Simulation summary

Calculations on Zn3 cluster adsorbed on monolayer MoS2 (best structure from the search, no reaction with the substrate) with DFT-PBEsol (remark: the same calculation in r2SCAN+rVV10 missed its lab check) yield an Eb/n relative to isolated adatoms (positive = attractive) of 0.30 eV, a binding energy of one atom to the rest of the adsorbed cluster, relative to an isolated adatom (positive if bound) of 0.62 eV, an E_form per atom (vs. bulk metal) of 1.12 eV and a per-atom atomisation energy of the adsorbed cluster into gas-phase atoms, leaving the clean slab of 0.46 eV.
Calculations on a 2-atom Mg cluster on Si(111), with one CH3 on each top Si atom (lowest form found, unreacted with the surface) with r²SCAN+rVV10 (remark: this method missed its lab check) yield an Eb/n relative to isolated adatoms (positive = attractive) of 0.08 eV, a binding energy of one atom to the rest of the adsorbed cluster, relative to an isolated adatom (positive if bound) of 0.15 eV, an E_form per atom (vs. bulk metal) of 1.63 eV and a per-atom atomisation energy of the adsorbed cluster into gas-phase atoms, leaving the clean slab of 0.19 eV.
Calculations on a 4-atom Pd cluster on TiN(111), with a full layer of O in the places of the next N (lowest form found, unreacted with the surface) with r²SCAN+rVV10 (remark: this method missed its lab check; an idealized termination) yield an Eb/n relative to isolated adatoms (positive = attractive) of 0.73 eV, a binding energy of one atom to the rest of the adsorbed cluster, relative to an isolated adatom (positive if bound) of 1.89 eV, a per-atom atomisation energy of the adsorbed cluster into gas-phase atoms, leaving the clean slab of 2.55 eV and a splitting energy into 2-atom + 2-atom adsorbed clusters of 2.37 eV.
With DFT-PBEsol, we obtain for a 2-atom In cluster on bare RuAl(110) (lowest form found, unreacted with the surface) (remark: the same calculation in r2SCAN+rVV10 missed its lab check) an Eb/n relative to isolated adatoms (positive = attractive) of 0.01 eV, a binding energy of one atom to the rest of the adsorbed cluster, relative to an isolated adatom (positive if bound) of 0.02 eV and a per-atom atomisation energy of the adsorbed cluster into gas-phase atoms, leaving the clean slab of 3.57 eV.
With DFT-PBEsol, we obtain for In_5 on unpassivated Ge(100) p(2×2) (buckled-dimer reconstruction) (best structure from the search, no reaction with the substrate) (remark: the same calculation in r2SCAN+rVV10 missed its lab check; a cluster changed between flat and heaped in this method; the flat form isn't level) an Eb/n relative to isolated adatoms (positive = attractive) of 0.28 eV, a per-atom atomisation energy of the adsorbed cluster into gas-phase atoms, leaving the clean slab of 2.87 eV and a splitting energy into 3-atom + 2-atom adsorbed clusters of 0.25 eV.
Calculations on In6 cluster adsorbed on monolayer MoTe2 (best structure from the search, no reaction with the substrate) with DFT-PBEsol (remark: the same calculation in r2SCAN+rVV10 missed its lab check) yield an Eb/n relative to isolated adatoms (positive = attractive) of 0.66 eV, a per-atom atomisation energy of the adsorbed cluster into gas-phase atoms, leaving the clean slab of 1.95 eV, a splitting energy into 4-atom + 2-atom adsorbed clusters of 1.32 eV and a splitting energy into 3-atom + 3-atom adsorbed clusters of 1.90 eV.
Calculations on a 2-atom Sn cluster on Ag(111) (lowest form found, unreacted with the surface) with RPBE (remark: the same calculation in r2SCAN+rVV10 missed its lab check) yield an Eb/n relative to isolated adatoms (positive = attractive) of 0.35 eV, a binding energy of one atom to the rest of the adsorbed cluster, relative to an isolated adatom (positive if bound) of 0.70 eV and a per-atom atomisation energy of the adsorbed cluster into gas-phase atoms, leaving the clean slab of 2.60 eV.
With r²SCAN+rVV10, we obtain for a cluster of 3 manganese atoms on a bare (10-10)-oriented wurtzite ZnO substrate (best structure from the search, no reaction with the substrate) (remark: this method missed its lab check; the intact adatom is only metastable; rests on an intact structure that is metastable against reacting with the surface) an Eb/n relative to isolated adatoms (positive = attractive) of 0.14 eV and a binding energy of one atom to the rest of the adsorbed cluster, relative to an isolated adatom (positive if bound) of -0.07 eV.
With DFT-PBEsol, we obtain for a 3-atom Co cluster on bare monoclinic ZrO2(-111) (lowest form found, unreacted with the surface) (remark: the same calculation in r2SCAN+rVV10 missed its lab check; rests on an intact structure that is metastable against reacting with the surface) an Eb/n relative to isolated adatoms (positive = attractive) of 1.46 eV and a binding energy of one atom to the rest of the adsorbed cluster, relative to an isolated adatom (positive if bound) of 2.32 eV.
With DFT-PBEsol, we obtain for a 5-atom Re cluster on Cu(111) (lowest form found, unreacted with the surface) (remark: the same calculation in r2SCAN+rVV10 missed its lab check) an Eb/n relative to isolated adatoms (positive = attractive) of 2.93 eV, a binding energy of one atom to the rest of the adsorbed cluster, relative to an isolated adatom (positive if bound) of 3.25 eV, an E_form per atom (vs. bulk metal) of 2.53 eV, a per-atom atomisation energy of the adsorbed cluster into gas-phase atoms, leaving the clean slab of 6.26 eV and a splitting energy into 3-atom + 2-atom adsorbed clusters of 4.12 eV.
With DFT-PBEsol, we obtain for the W_6 cluster on α-Al2O3(0001) hydroxylated with 15.3 bridging OH per nm² (best structure from the search, no reaction with the substrate) (remark: the same calculation in r2SCAN+rVV10 missed its lab check; the intact adatom is only metastable; rests on an intact structure that is metastable against reacting with the surface) an Eb/n relative to isolated adatoms (positive = attractive) of 4.54 eV.
Calculations on the Sn_3 cluster on the bare CoSi2(111) surface, Si-Co-Si trilayer termination (best structure from the search, no reaction with the substrate) with r²SCAN+rVV10 (remark: this method missed its lab check) yield an Eb/n relative to isolated adatoms (positive = attractive) of -0.53 eV, a binding energy of one atom to the rest of the adsorbed cluster, relative to an isolated adatom (positive if bound) of -0.35 eV and a per-atom atomisation energy of the adsorbed cluster into gas-phase atoms, leaving the clean slab of 4.09 eV.
Calculations on the InP(110)-supported Ru_2 cluster (bare support) (putative global minimum, including any reaction with the surface) with r²SCAN+rVV10 (remark: this method missed its lab check; may include a change of the surface itself; an atom lies within the surface; it reacts with the surface, and a lower structure may well be missing) yield an Eb/n relative to isolated adatoms (positive = attractive) of 0.30 eV.
With DFT-PBEsol, we obtain for Bi4 cluster adsorbed on monolayer WS2 (best structure from the search, no reaction with the substrate) (remark: the same calculation in r2SCAN+rVV10 missed its lab check) an Eb/n relative to isolated adatoms (positive = attractive) of 2.25 eV, a binding energy of one atom to the rest of the adsorbed cluster, relative to an isolated adatom (positive if bound) of 3.73 eV, a per-atom atomisation energy of the adsorbed cluster into gas-phase atoms, leaving the clean slab of 2.48 eV and a splitting energy into 2-atom + 2-atom adsorbed clusters of 3.41 eV.
With r²SCAN+rVV10, we obtain for a 4-atom In cluster on bare TiC(100) (lowest form found, unreacted with the surface) (remark: this method missed its lab check) an Eb/n relative to isolated adatoms (positive = attractive) of 0.36 eV, a binding energy of one atom to the rest of the adsorbed cluster, relative to an isolated adatom (positive if bound) of 0.86 eV, a per-atom atomisation energy of the adsorbed cluster into gas-phase atoms, leaving the clean slab of 2.66 eV and a splitting energy into 2-atom + 2-atom adsorbed clusters of 1.30 eV.
With HSE06+D3(BJ)//r²SCAN+rVV10, we obtain for a 4-atom W cluster on hydroxylated monoclinic HfO2(-111), with 2.3 terminal OH and 2.3 bridging OH per nm² (lowest form found, unreacted with the surface) (remark: the same calculation in r2SCAN+rVV10 missed its lab check; rests on an intact structure that is metastable against reacting with the surface) an Eb/n relative to isolated adatoms (positive = attractive) of 2.37 eV, a per-atom atomisation energy of the adsorbed cluster into gas-phase atoms, leaving the clean slab of 4.71 eV and a splitting energy into 2-atom + 2-atom adsorbed clusters of 4.63 eV.